Simulation summary

1. gas-phase addition reaction of CrO$_2$Cl$_2$ with H$_2$O giving CrO(OH)$_2$Cl$_2$: transition-state theory with Eckart tunneling on PBE0-D3(BJ)//ωB97X-D3(BJ) (remark: not checked against measurements; may be far slower at low pressure) log₁₀[k$_∞$(100 °C)/(cm³ molec⁻¹ s⁻¹)] -31.4, log₁₀[k$_∞$(200 °C)/(cm³ molec⁻¹ s⁻¹)] -27.7, log₁₀[k$_∞$(300 °C)/(cm³ molec⁻¹ s⁻¹)] -25.3, log₁₀[k$_∞$(400 °C)/(cm³ molec⁻¹ s⁻¹)] -23.5
2. gas-phase reaction Si(CH3)3(NHSi(CH3)3) + SiH(OSiH3)3 → SiH(CH3)3 + Si(CH3)3(NHSi(OSiH3)3), second reactant: a molecular model of a hydride; surface modeled: silica: transition-state theory with Eckart tunneling on PW6B95-D3(BJ)//ωB97X-D3(BJ) (remark: not checked against measurements) log₁₀[k$_∞$(100 °C)/(cm³ molec⁻¹ s⁻¹)] -34.7, log₁₀[k$_∞$(200 °C)/(cm³ molec⁻¹ s⁻¹)] -31.1, log₁₀[k$_∞$(300 °C)/(cm³ molec⁻¹ s⁻¹)] -28.8, log₁₀[k$_∞$(400 °C)/(cm³ molec⁻¹ s⁻¹)] -27.1
3. gas-phase conversion of IrCl(CO)$_3$ to Ir(SiH$_3$)(CO)$_3$ via silylation by SiH$_4$ with release of HCl: transition-state theory with Eckart tunneling on ωB97M-V//ωB97X-D3(BJ) (remark: not checked against measurements) log₁₀[k$_∞$(100 °C)/(cm³ molec⁻¹ s⁻¹)] -22.6, log₁₀[k$_∞$(200 °C)/(cm³ molec⁻¹ s⁻¹)] -20.6, log₁₀[k$_∞$(300 °C)/(cm³ molec⁻¹ s⁻¹)] -19.2, log₁₀[k$_∞$(400 °C)/(cm³ molec⁻¹ s⁻¹)] -18.2
4. gas-phase conversion of SiH$_3$N(CH$_3$)$_2$ to CH$_3$N(CH$_3$)SiH$_2$SiCl$_3$ via silylation by SiHCl$_3$ with release of H$_2$: transition-state theory with Eckart tunneling on CCSD(T)//ωB97X-D3(BJ) (remark: not checked against measurements) log₁₀[k$_∞$(100 °C)/(cm³ molec⁻¹ s⁻¹)] -47.0, log₁₀[k$_∞$(200 °C)/(cm³ molec⁻¹ s⁻¹)] -40.4, log₁₀[k$_∞$(300 °C)/(cm³ molec⁻¹ s⁻¹)] -36.0, log₁₀[k$_∞$(400 °C)/(cm³ molec⁻¹ s⁻¹)] -33.0
5. gas-phase ligand exchange between TiF$_4$ and Al(CH$_3$)$_3$ to form Ti(CH$_3$)F$_3$ and Al(CH$_3$)$_2$F: transition-state theory with Eckart tunneling on r2SCAN-D4//ωB97X-D3(BJ) (remark: not checked against measurements; overstated, as the saddle lies below the reactants) log₁₀[k$_∞$(100 °C)/(cm³ molec⁻¹ s⁻¹)] -9.6, log₁₀[k$_∞$(200 °C)/(cm³ molec⁻¹ s⁻¹)] -10.1, log₁₀[k$_∞$(300 °C)/(cm³ molec⁻¹ s⁻¹)] -10.6, log₁₀[k$_∞$(400 °C)/(cm³ molec⁻¹ s⁻¹)] -11.1
6. gas-phase reaction Hf(N(CH3)2)3Cp + SiH3NHSiH3 → Hf(N(SiH3)2)(N(CH3)2)3 + CpH, second reactant: a molecular model of an imide bridge; surface modeled: silicon nitride: transition-state theory with Eckart tunneling on ωB97M-V//ωB97X-D3(BJ) (remark: not checked against measurements) log₁₀[k$_∞$(100 °C)/(cm³ molec⁻¹ s⁻¹)] -31.3, log₁₀[k$_∞$(200 °C)/(cm³ molec⁻¹ s⁻¹)] -28.3, log₁₀[k$_∞$(300 °C)/(cm³ molec⁻¹ s⁻¹)] -26.3, log₁₀[k$_∞$(400 °C)/(cm³ molec⁻¹ s⁻¹)] -24.7
7. gas-phase ligand exchange between BBr$_3$ and AlH$_3$ to form BHBr$_2$ and AlH$_2$Br: transition-state theory with Eckart tunneling on PW6B95-D3(BJ)//ωB97X-D3(BJ) (remark: not checked against measurements; in ωB97M-V at 300 °C it's limited by collisions, so only an upper bound; overstated, as the saddle lies below the reactants) log₁₀[k$_∞$(100 °C)/(cm³ molec⁻¹ s⁻¹)] -9.4, log₁₀[k$_∞$(200 °C)/(cm³ molec⁻¹ s⁻¹)] -9.3, log₁₀[k$_∞$(300 °C)/(cm³ molec⁻¹ s⁻¹)] -9.3, log₁₀[k$_∞$(400 °C)/(cm³ molec⁻¹ s⁻¹)] -9.2
8. gas-phase reaction Si(CH3)2(N(CH3)2)2 + SiF(OSiH3)3 → SiF(CH3)2(N(CH3)2) + Si(OSiH3)3(N(CH3)2), second reactant: a molecular model of a fluoride; surface modeled: silica: transition-state theory with Eckart tunneling on ωB97M-V//ωB97X-D3(BJ) (remark: not checked against measurements) log₁₀[k$_∞$(100 °C)/(cm³ molec⁻¹ s⁻¹)] -27.1, log₁₀[k$_∞$(200 °C)/(cm³ molec⁻¹ s⁻¹)] -25.1, log₁₀[k$_∞$(300 °C)/(cm³ molec⁻¹ s⁻¹)] -23.8, log₁₀[k$_∞$(400 °C)/(cm³ molec⁻¹ s⁻¹)] -22.8
9. gas-phase reaction MoOF4 + SiH3NHSiH3 → MoO(N(SiH3)2)F3 + HF, second reactant: a molecular model of an imide bridge; surface modeled: silicon nitride: transition-state theory with Eckart tunneling on PBE0-D3(BJ)//ωB97X-D3(BJ) (ωB97X-V for some structures) (remark: not checked against measurements) log₁₀[k$_∞$(100 °C)/(cm³ molec⁻¹ s⁻¹)] -21.5, log₁₀[k$_∞$(200 °C)/(cm³ molec⁻¹ s⁻¹)] -20.2, log₁₀[k$_∞$(300 °C)/(cm³ molec⁻¹ s⁻¹)] -19.3, log₁₀[k$_∞$(400 °C)/(cm³ molec⁻¹ s⁻¹)] -18.7
10. gas-phase reaction MoBr$_4$ + HI → MoBr$_3$I + HBr: transition-state theory with Eckart tunneling on PW6B95-D3(BJ)//ωB97X-D3(BJ) (remark: the same calculation in ωB97M-V missed its lab check on rates) log₁₀[k$_∞$(100 °C)/(cm³ molec⁻¹ s⁻¹)] -20.3, log₁₀[k$_∞$(200 °C)/(cm³ molec⁻¹ s⁻¹)] -18.7, log₁₀[k$_∞$(300 °C)/(cm³ molec⁻¹ s⁻¹)] -17.7, log₁₀[k$_∞$(400 °C)/(cm³ molec⁻¹ s⁻¹)] -16.9
11. gas-phase reaction HfCp2Cl2 + SiH3NHSiH3 → Hf(N(SiH3)2)CpCl2 + CpH, second reactant: a molecular model of an imide bridge; surface modeled: silicon nitride: transition-state theory with Eckart tunneling on r2SCAN-D4//ωB97X-D3(BJ) (remark: not checked against measurements) log₁₀[k$_∞$(100 °C)/(cm³ molec⁻¹ s⁻¹)] -31.7, log₁₀[k$_∞$(200 °C)/(cm³ molec⁻¹ s⁻¹)] -28.5, log₁₀[k$_∞$(300 °C)/(cm³ molec⁻¹ s⁻¹)] -26.4, log₁₀[k$_∞$(400 °C)/(cm³ molec⁻¹ s⁻¹)] -24.8
12. gas-phase abstraction Ta((CH3)3CN)(N(CH3)2)3 + H → Ta((CH3)3CN)(CH3NCH2)(N(CH3)2)2 + H2: transition-state theory with Eckart tunneling on r2SCAN-D4//ωB97X-D3(BJ) (remark: not checked against measurements) log₁₀[k$_∞$(100 °C)/(cm³ molec⁻¹ s⁻¹)] -8.8, log₁₀[k$_∞$(200 °C)/(cm³ molec⁻¹ s⁻¹)] -8.9, log₁₀[k$_∞$(300 °C)/(cm³ molec⁻¹ s⁻¹)] -9.0, log₁₀[k$_∞$(400 °C)/(cm³ molec⁻¹ s⁻¹)] -9.1